Simulation summary

SiH2(NEt2)2 adsorbed on Mo(110), with half a layer of O in threefold hollows (2×1), not dissociated, surface concentration 0.55E14 cm-2; vdW-DF2 (remark: at best metastable, as a reacted form is lower in r2SCAN+rVV10); shortest bond from adsorbate H to surface Mo 2.04 Å
amorphous HfO2 with 6.7 OH per 100 Å² of surface, reaction [CH3O3S]* + HfCp(NMe2)3 → NMe2* + [CH3O3S]Hf(C5H5)(NMe2)2* (HfCp(NMe2)3 = (cyclopentadienyl)tris(dimethylamido)hafnium) at a full inhibitor layer of methanesulfonic acid (bound by MeSO3H + OH* → CH3SO3* + H2O; 4.2 per nm²), less one molecule per cell,, 1.19 nm² supercell, gas pressure 10 Pa; transition-state theory on r2SCAN+rVV10 (remark: not checked against measurements; from a constrained structure, not a true saddle; one patch of a glass that a learned potential made; the product can fall back, so it assumes a further step that takes 1 s; the reference layer relaxed to a lower form; with estimated vibrations); log10 of the net rate per site in s⁻¹, ignoring competing reactions (150 °C) -18.2; log10 of the net rate per site in s⁻¹, ignoring competing reactions (250 °C) -16.3; log10 of the net rate per site in s⁻¹, ignoring competing reactions (350 °C) -16.6
aqueous cleavage of the Si-O bond of Si(OH)2-O in the ring Si(OH)2O(SiH2O)4 (a cluster model of SiO2) by HF with H3O⁺, 3 additional explicit water molecules, 1 M preassociated etchant, associative pathway; ωB97M-V/SMD//B3LYP-D4 (remark: this method missed its lab check; the change with temperature is unreliable); Gibbs energy barrier at 80 °C (largest rise from the reactants or any minimum reached first) 73.6 kJ/mol; log10 of the Eyring rate per bond in s⁻¹ (80 °C, 1 mol/L of preassociated etchant) 2.0
reaction Ru(C2H5)Cp(CO)* → RuCp(CO)* + C2H5* on Ru(0001); RPBE//rev-vdW-DF2 (remark: this method puts whole depositions too far uphill); reaction energy (each species adsorbed separately) -0.82 eV